First-principles data

compound	system	functional	remark	result
Si₀.₅Ge₀.₅(100)-(2×1) slab with one H adsorbed on each atom of the surface dimers	reaction Ge-H* + Hf(NMe2)4 → Ge-Hf(NMe2)3* + HNMe2 (Hf(NMe2)4 = tetrakis(dimethylamido)hafnium), A = 1.22 nm² per cell	ωB97M-V//r2SCAN+rVV10	r2SCAN+rVV10 missed its lab check on barriers; one random arrangement of the alloy	activation barrier from the adsorbed state 0.55 eV; ETS − E(separated reactants) -0.26 eV
gallium nitride	pair made of an aluminum dopant on a gallium site and the nitrogen self-interstitial, charge +1, spin 1, about Cs symmetry, nucleus: Ga with 4 N at 1.90 to 1.96 Å, 1.96 Å from the atom with the most spin, mean of 2 alike	PBEsol on HSE06 geometries	-	⁶⁹Ga nuclear quadrupole coupling eQV_zz/h 44.9 MHz; atomic spin population (Voronoi partitioning) 0.036 electrons